First-principles data

With PET-OMat-S (machine-learned potential), we obtain for HfO6Zr2 (#5) a K0 of 30 GPa.